Computed values

Compound, Space group, Theory, Longitudinal sound velocity v_l (polycrystalline) [km/s], Shear sound speed (polycrystalline) [km/s], θ_D from elastic constants [K]
Cu4TiMg, F-43m, PET-MAD-S 1.6 (machine-learned potential), 5.359, 2.859, 399.7
Ti3MoRu2, Cmmm, GGA-PBEsol, 6.300, 3.249, 444.4
Na2PtF6, Fm-3m, PET-MAD-S 1.6 (machine-learned potential), 2.796, 1.027, 146.3
AlWMo2, Fm-3m, PET-OMAD-S (machine-learned potential), 5.117, 2.086, 283.9